{"compound": "AuLi3 (110) surface", "space_group": "Fm-3m", "system": "6.6 Å film", "method": "DFT-PBE", "WF [eV]": 3.4}
{"compound": "SnGe3SSe3", "space_group": "Pm", "system": "neutral Sn vacancy, 32-atom cell, from the pure elements", "method": "DFT-r2SCAN", "remark": "doubtful: it includes the strain energy of another functional's geometry", "E_form [eV]": 1.7}
{"compound": "CdZnO2", "space_group": "R3m", "system": "(11-20) surface, 6.9 Å film", "method": "DFT-PBE", "E_surf [J m⁻²]": 0.6}
{"compound": "ZrTi3", "space_group": "P63/mmc", "system": "(0001) surface, 7.0 Å film", "method": "DFT-PBE", "remark": "doubtful: it includes the strain energy of another functional's geometry", "E_surf [J m⁻²]": 1.9}
{"compound": "W3MoO12", "space_group": "P4mm", "system": "Nb substituting for W (site 2 of 3), 1 in 6", "method": "DFT-PBE", "a-axis length [Å]": 5.369, "lattice constant c [Å]": 8.074, "⟨d⟩ from the doped site to its 5 NNs [Å]": 1.934, "relative change in volume per atom [%]": 1.132}
{"compound": "MoS3SeW", "space_group": "Cm", "method": "r²SCAN+D3(BJ)", "a-axis length [Å]": 12.67, "b-axis lattice constant [Å]": 3.206, "lattice constant c [Å]": 5.546, "mass per unit volume [g/cm3]": 6.779, "nearest-neighbor distance averaged over all atoms [Å]": 2.419, "∠(a, c) of the conventional cell [°]": 98.35}
{"compound": "S3SeW2", "space_group": "P2/m", "system": "atomically thin sheet, 2 layers", "method": "PBE+D3(BJ)", "remark": "doubtful", "me* [m_e]": 0.64}
{"compound": "GeHfO7Y2 (010) surface", "space_group": "Cm", "system": "13.9 Å film", "method": "DFT-PBE", "valence band maximum below the vacuum level [eV]": 5.6}
{"compound": "B2CNi2Y (100) surface", "space_group": "I4/mmm", "system": "3.5 Å film", "method": "DFT-PBEsol", "WF [eV]": 4.4}
{"compound": "N3Nb2Ta", "space_group": "P-6m2", "system": "neutral antisite niobium on the tantalum sublattice, 24-atom cell, from the pure elements", "method": "AM05", "remark": "doubtful: it includes the strain energy of another functional's geometry", "E_form [eV]": 0.0}
{"compound": "CsKAgGaF6", "space_group": "F-43m", "system": "Rb substituting for Cs, 1 in 4", "method": "rev-vdW-DF2", "remark": "doubtful: it includes the strain energy of another functional's geometry", "ΔE_sub [eV]": 0.0}
{"compound": "ReSiZr (10-10) surface", "space_group": "P-62m", "system": "18.0 Å film", "method": "DFT-r2SCAN", "calculated bandgap [eV]": 0.0}
{"compound": "Si2GeSn", "space_group": "R3m", "system": "(11-20) surface, 8.2 Å film, hydrogen-capped", "method": "DFT-PBEsol", "remark": "doubtful: it includes the strain energy of another functional's geometry", "surface energy referenced to the bulk and molecular H2 [J m⁻²]": 0.151}
{"compound": "alpha-quartz BeF2 (0001) surface", "system": "10.4 Å film", "method": "DFT-PBEsol", "calculated bandgap [eV]": 7.0}
{"compound": "MgO", "space_group": "Fm-3m", "system": "neutral O vacancy, 54-atom cell", "method": "DFT-PBEsol", "mean radial shift ⟨Δr⟩ of the defect's first neighbours (negative if inward) [Å]": 0.012, "maximum atomic displacement in the host lattice [Å]": 0.012}
{"compound": "SZn (001) surface", "space_group": "P42/mnm", "system": "3.8 Å film", "method": "DFT-r2SCAN", "E_surf [J m⁻²]": 0.5}
{"compound": "AgCu2Cl3", "space_group": "I-4m2", "system": "(100) surface, 5.7 Å film", "method": "DFT-HSE06", "calculated lowest direct bandgap [eV]": 2.706}
{"compound": "GeO4Zn2 (110) surface", "space_group": "I-42d", "system": "7.6 Å film", "method": "HSE06@PBE", "calculated bandgap [eV]": 4.0, "experiment": "bulk GeO4Zn2 (R-3): band gap 4.68 eV"}
{"compound": "InGaN2", "space_group": "P3m1", "system": "(11-20) surface, 10.1 Å film", "method": "AM05", "remark": "doubtful: it includes the strain energy of another functional's geometry", "E_surf [J m⁻²]": 1.2}
{"compound": "Cd4SSe2Te", "space_group": "Pmm2", "method": "PET-OMat-S (machine-learned potential)", "polycrystalline transverse sound velocity [km/s]": 1.713, "elastic-constant Debye temperature TD [K]": 183.5}
{"compound": "MgSb2", "space_group": "P21/m", "method": "DFT-PBE", "remark": "doubtful: it includes the strain energy of another functional's geometry", "E_form [eV/atom]": -0.1}
{"compound": "O5SnW", "space_group": "Pmc21", "method": "DFT-PBE", "atomic volume [Å³ per atom]": 18}
{"compound": "TaWMoAsP2", "space_group": "Cm", "method": "DFT-PBE", "atomic volume [Å³ per atom]": 16}
{"compound": "cubic BaF2", "space_group": "Fm-3m", "system": "La substituting for Ba, 1 in 8", "method": "DFT-PBE", "remark": "doubtful", "net μ_spin per cell [μ_B]": 0.111, "largest local spin magnetic moment μ_spin [μ_B]": 0.003}
{"compound": "Cd5Se4Te (100) surface", "space_group": "I-4m2", "system": "6.7 Å film", "method": "MACE-MPA-0 (machine-learned potential)", "E_surf [J m⁻²]": 0.3}
{"compound": "CsCl-type CsI (110) surface", "space_group": "Pm-3m", "system": "13.2 Å film", "method": "HSE06@PBE", "EA [eV]": 1.4, "experiment": "CsI (Pm-3m): electron affinity 0.1 eV"}
{"compound": "InBNP", "space_group": "P3m1", "system": "(11-20) surface, 8.4 Å film", "method": "PW91", "calculated lowest direct bandgap [eV]": 0.520}
{"compound": "Pt", "system": "neutral platinum self-interstitial, 27-atom cell, from the pure elements", "method": "MEAM (force field)", "E_form [eV]": 9.7}
{"compound": "Fe2NiRu (110) surface", "space_group": "P4/mmm", "system": "4.2 Å film", "method": "DFT-PBE", "WF [eV]": 4.7}
{"compound": "MoN2W", "space_group": "P63/mmc", "system": "under +0.75% of biaxial strain in the (0001) plane (on the ordered crystal's own axes)", "method": "AM05", "density of states N(E) averaged over approximately EF ± 0.4 eV [states/eV per atom]": 0.424}
{"compound": "Li2Ca", "space_group": "Fd-3m", "system": "neutral Ca vacancy, 24-atom cell", "method": "DFT-PBEsol", "density of states N(E) averaged over approximately EF ± 0.4 eV [states/eV per atom]": 0.720}
{"compound": "As2In2MoW (100) surface", "space_group": "C2/m", "system": "9.3 Å film", "method": "DFT-PBEsol", "WF [eV]": 4.1}